Calculated properties

a free-standing (001) film of 6 cation layers cut from tetragonal (P42/nmc) ZrO2, indexed on a 3.6 × 3.6 × 5.2 Å cell, with 1 HF taken up on each face per 26 Å² cell by r²SCAN+rVV10 (remark: not checked against measurements; the film left that phase as it relaxed, and what it became depends on the search) → cation interlayer distance d_1,2, counted from the surface and averaged over the two sides of the slab 2.642 Å, cation interlayer distance d_2,3, counted from the surface and averaged over the two sides of the slab 2.639 Å, cation interlayer distance d_3,4, counted from the surface and averaged over the two sides of the slab 2.637 Å
isolated slab with 2 metal-atom layers built from bulk ferroelectric Pca21 HfO₂ in the (111) orientation, polar axis c, 1×2 cell, with 1 × (O²⁻ added on the positive face and O²⁻ taken off on the negative face) per 90 Å² cell, faces named by its polarization as cut by r²SCAN+rVV10 (remark: not checked against measurements; the film left that phase as it relaxed, and what it became depends on the search) → cation-plane spacing d(1–2), numbered inwards from the face at the positive end of the polarisation 3.129 Å
freestanding (101)-oriented tetragonal Hf₀.₅Zr₀.₅O₂ (P42/nmc) thin film with a thickness of 5 cation layers, indexed on a 3.6 × 3.6 × 5.2 Å cell, Hf and Zr in alternate planes, at +1.5% biaxial strain, bare by r²SCAN+rVV10 (remark: not checked against measurements; it may have no barrier to the lower form; only metastable) → cation-plane spacing d(1–2), numbered inwards from the face at the positive end of the polarisation 2.863 Å, cation-plane spacing d(2–3), numbered inwards from the face at the positive end of the polarisation 2.889 Å, cation-plane spacing d(3–4), numbered inwards from the face at the positive end of the polarisation 2.894 Å, cation-plane spacing d(4–5), numbered inwards from the face at the positive end of the polarisation 2.864 Å